Computed values

[SevenNet-l3i5+D3(BJ) (machine-learned potential)] Zn2HfSiO6 (space group R3): elastic constant C44 = 99.64 GPa, Poisson's ratio (Hill average) = 0.305, longitudinal speed of sound in a polycrystal = 6.982 km/s, transverse speed of sound in a polycrystal = 3.699 km/s, elastic Debye temperature = 569.8 K
[SevenNet-l3i5 (machine-learned potential)] Ni2PdIn (space group P4/mmm): elastic constant C44 = 70.15 GPa, Poisson's ratio (Hill average) = 0.334, longitudinal speed of sound in a polycrystal = 4.588 km/s, transverse speed of sound in a polycrystal = 2.291 km/s, elastic Debye temperature = 314.3 K
[PET-OMAD-S (machine-learned potential)] CsLiS (space group P63/mmc, hexagonal): elastic constant C44 = 16.78 GPa, Poisson's ratio (Hill average) = 0.285, longitudinal speed of sound in a polycrystal = 3.314 km/s, transverse speed of sound in a polycrystal = 1.819 km/s, elastic Debye temperature = 202.3 K
[SevenNet-l3i5+D3(BJ) (machine-learned potential)] NaLiCdTiO4 (space group I-4, tetragonal): elastic constant C44 = 37.97 GPa, highest zone-centre vibration of the computed cell = 717.9 cm⁻¹, Poisson's ratio (Hill average) = 0.353, longitudinal speed of sound in a polycrystal = 5.010 km/s, transverse speed of sound in a polycrystal = 2.390 km/s, elastic Debye temperature = 336.5 K
[MACE-MPA-0 (machine-learned potential)] HfTiAu2 (space group P4mm, tetragonal): elastic constant C44 = 94.13 GPa, Poisson's ratio (Hill average) = 0.318, longitudinal speed of sound in a polycrystal = 4.277 km/s, transverse speed of sound in a polycrystal = 2.210 km/s, elastic Debye temperature = 280.7 K
[PET-OMat-S (machine-learned potential)] ScAgAu (space group I4mm): elastic constant C44 = 52.25 GPa, Poisson's ratio (Hill average) = 0.315
[MACE-MPA-0 (machine-learned potential)] Sr2IrZn (space group R3m, rhombohedral): elastic constant C44 = 6.28 GPa, Poisson's ratio (Hill average) = 0.290
[PET-OMAD-S (machine-learned potential)] Nb2MoAlC2 (space group P63mc): elastic constant C44 = 147.9 GPa, Poisson's ratio (Hill average) = 0.251, longitudinal speed of sound in a polycrystal = 6.994 km/s, transverse speed of sound in a polycrystal = 4.030 km/s, elastic Debye temperature = 569.5 K
[SevenNet-0 (machine-learned potential)] TiHf2O6 (space group P-31m, trigonal): elastic constant C44 = 125.4 GPa, Poisson's ratio (Hill average) = 0.287, longitudinal speed of sound in a polycrystal = 6.502 km/s, transverse speed of sound in a polycrystal = 3.554 km/s, elastic Debye temperature = 519.9 K
[MACE-MPA-0 (machine-learned potential)] ScMn2Si2 (space group I4/mmm, tetragonal): elastic constant C44 = 77.17 GPa, Poisson's ratio (Hill average) = 0.243
[PET-OMAD-S (machine-learned potential)] CaZnAgSi2 (space group I-4m2, tetragonal): elastic constant C44 = 53.67 GPa, Poisson's ratio (Hill average) = 0.260, longitudinal speed of sound in a polycrystal = 5.346 km/s, transverse speed of sound in a polycrystal = 3.044 km/s, elastic Debye temperature = 384.6 K
[GGA-PBEsol] Mg3Sc3Pt2 (space group P-62m, hexagonal): elastic constant C44 = 30.22 GPa, Poisson's ratio (Hill average) = 0.353, longitudinal speed of sound in a polycrystal = 4.399 km/s, transverse speed of sound in a polycrystal = 2.096 km/s, elastic Debye temperature = 258.7 K
[PET-MAD-S 1.6 (machine-learned potential)] RaBaSe2 (space group R-3m, rhombohedral): elastic constant C44 = 30.16 GPa, Poisson's ratio (Hill average) = 0.232, longitudinal speed of sound in a polycrystal = 3.406 km/s, transverse speed of sound in a polycrystal = 2.013 km/s, elastic Debye temperature = 197.1 K
[SOGGA] LiZrPdGa (space group F-43m, cubic): elastic constant C44 = 100.6 GPa, Poisson's ratio (Hill average) = 0.277, longitudinal speed of sound in a polycrystal = 5.412 km/s, transverse speed of sound in a polycrystal = 3.006 km/s, elastic Debye temperature = 402.4 K
[PET-OMat-S (machine-learned potential)] NaLi2AsBr6 (space group R-3): elastic constant C44 = 4.32 GPa, Poisson's ratio (Hill average) = 0.269, longitudinal speed of sound in a polycrystal = 2.567 km/s, transverse speed of sound in a polycrystal = 1.444 km/s, elastic Debye temperature = 157.1 K
[PET-OMAD-S (machine-learned potential)] K3Cu3As2 (space group R-3m, rhombohedral): elastic constant C44 = 17.75 GPa, Poisson's ratio (Hill average) = 0.282, longitudinal speed of sound in a polycrystal = 3.338 km/s, transverse speed of sound in a polycrystal = 1.839 km/s, elastic Debye temperature = 212.6 K
[GGA-PBEsol] KBC (space group P63/mmc): elastic constant C44 = 51.01 GPa, Poisson's ratio (Hill average) = 0.180, longitudinal speed of sound in a polycrystal = 9.282 km/s, transverse speed of sound in a polycrystal = 5.798 km/s, elastic Debye temperature = 847.9 K
[MACE-MPA-0 (machine-learned potential)] Ca2CuZn3 (space group R-3m, rhombohedral): elastic constant C44 = 25.59 GPa, Poisson's ratio (Hill average) = 0.292, longitudinal speed of sound in a polycrystal = 4.200 km/s, transverse speed of sound in a polycrystal = 2.277 km/s, elastic Debye temperature = 280.1 K
[PET-OMat-S (machine-learned potential)] RuCu2Al3 (space group P4/mmm): elastic constant C44 = 94.67 GPa, Poisson's ratio (Hill average) = 0.278, longitudinal speed of sound in a polycrystal = 6.076 km/s, transverse speed of sound in a polycrystal = 3.371 km/s, elastic Debye temperature = 470.4 K
[GGA-PBEsol] HgCd3S2Te2 (space group P3m1, trigonal): elastic constant C44 = 11.62 GPa, Poisson's ratio (Hill average) = 0.366, longitudinal speed of sound in a polycrystal = 3.323 km/s, transverse speed of sound in a polycrystal = 1.526 km/s, elastic Debye temperature = 166.0 K
[PET-OMat-S (machine-learned potential)] TiZnBi (space group I4/mmm): elastic constant C44 = 15.92 GPa, Poisson's ratio (Hill average) = 0.336, longitudinal speed of sound in a polycrystal = 3.253 km/s, transverse speed of sound in a polycrystal = 1.616 km/s, elastic Debye temperature = 195.4 K
[HSE] MgRhCuSn (space group F-43m): elastic constant C44 = 75.87 GPa, Poisson's ratio (Hill average) = 0.355
[PET-MAD-S 1.6 (machine-learned potential)] Sc4Ga2CN (space group P-3m1, trigonal): elastic constant C44 = 55.06 GPa, Poisson's ratio (Hill average) = 0.230, longitudinal speed of sound in a polycrystal = 6.276 km/s, transverse speed of sound in a polycrystal = 3.717 km/s, elastic Debye temperature = 482.9 K
[GGA-PBEsol] Pb2SnS2Te (space group P3m1): elastic constant C44 = 49.22 GPa, Poisson's ratio (Hill average) = 0.263, longitudinal speed of sound in a polycrystal = 3.611 km/s, transverse speed of sound in a polycrystal = 2.047 km/s, elastic Debye temperature = 224.9 K
[PET-OMat-S (machine-learned potential)] BaInP (space group P3m1): elastic constant C44 = 26.15 GPa, Poisson's ratio (Hill average) = 0.258, longitudinal speed of sound in a polycrystal = 3.415 km/s, transverse speed of sound in a polycrystal = 1.950 km/s, elastic Debye temperature = 202.4 K
[PET-MAD-S 1.6 (machine-learned potential)] TiTaHfRu3 (space group P3m1): elastic constant C44 = 90.56 GPa, Poisson's ratio (Hill average) = 0.280, longitudinal speed of sound in a polycrystal = 4.720 km/s, transverse speed of sound in a polycrystal = 2.611 km/s, elastic Debye temperature = 344.7 K
[PET-OMat-S (machine-learned potential)] YFe2Zn (space group R3m): elastic constant C44 = 31.10 GPa, Poisson's ratio (Hill average) = 0.290, longitudinal speed of sound in a polycrystal = 4.476 km/s, transverse speed of sound in a polycrystal = 2.433 km/s, elastic Debye temperature = 312.7 K
[PET-OMat-S (machine-learned potential)] Mn3Si4 (space group I4/mmm, tetragonal): elastic constant C44 = 65.80 GPa, Poisson's ratio (Hill average) = 0.315, longitudinal speed of sound in a polycrystal = 7.692 km/s, transverse speed of sound in a polycrystal = 3.998 km/s, elastic Debye temperature = 595.4 K
[GFN1-xTB (tight binding)] In5P2As3 (space group I-4m2, tetragonal): elastic constant C44 = 22.12 GPa, Poisson's ratio (Hill average) = 0.364, Vickers hardness (empirical estimate) = 2.643 GPa, longitudinal speed of sound in a polycrystal = 3.965 km/s, transverse speed of sound in a polycrystal = 1.833 km/s, elastic Debye temperature = 203.8 K
[BLYP] CsRb2KS2 (space group P-4m2, tetragonal): elastic constant C44 = 4.42 GPa, highest zone-centre vibration of the computed cell = 163.6 cm⁻¹, Poisson's ratio (Hill average) = 0.306, longitudinal speed of sound in a polycrystal = 2.890 km/s, transverse speed of sound in a polycrystal = 1.527 km/s, elastic Debye temperature = 145.4 K
[PET-OMat-S (machine-learned potential)] Y2ZnC (space group P63/mmc): elastic constant C44 = 10.55 GPa, Poisson's ratio (Hill average) = 0.347, longitudinal speed of sound in a polycrystal = 3.995 km/s, transverse speed of sound in a polycrystal = 1.935 km/s, elastic Debye temperature = 233.5 K
[PET-OMat-S+D3(BJ) (machine-learned potential)] LaScO3 (space group P-6m2, hexagonal): elastic constant C44 = 22.32 GPa, Poisson's ratio (Hill average) = 0.355, longitudinal speed of sound in a polycrystal = 6.175 km/s, transverse speed of sound in a polycrystal = 2.927 km/s, elastic Debye temperature = 370.3 K